compound & space group & functional & VB1–VB2 splitting [eV] \\
\hline
triclinic C$_{16}$H$_{28}$Cl$_{2}$N$_{4}$PdS$_{2}$ & P$\bar{1}$, #2 & r2SCAN+rVV10 & 0.00 \\
orthorhombic AsCaMgPSr & Cmc2$_{1}$, #36 & r2SCAN+rVV10 & 0.04 \\
rhombohedral AgCaISe & R$\bar{3}$m, #166 & r2SCAN+rVV10 & 0.00 \\
Zn2SnO4 & P4122 & DFT (r2SCAN) & 0.00 \\
monoclinic Er$_{2}$K$_{3}$Se$_{6}$Y & C2/m, #12 & r2SCAN+rVV10 & 0.00 \\
monoclinic Na$_{2}$Ru(NO)(NO$_{2}$)$_{4}$(OH)·2H$_{2}$O & C2/m, #12 & DFT (r2SCAN) & 0.00 \\
orthorhombic Cs$_{2}$Se$_{2}$TeTi & Cmcm, #63 & r2SCAN+rVV10 & 0.04 \\
AcGaS3 & C2/m & r2SCAN+rVV10 & 0.02 \\
orthorhombic F$_{6}$MgRbSc & Imma, #74 & DFT (r2SCAN) & 0.00 \\
tetragonal F$_{4}$KRbZn & I4mm, #107 & DFT (r2SCAN) & 0.13 \\
monoclinic Ca$_{2}$O$_{6}$RhSb & P2$_{1}$/c, #14 & DFT (r2SCAN) & 0.00 \\
orthorhombic BaN$_{8}$OSi$_{6}$ & Imm2, #44 & DFT (r2SCAN) & 0.31 \\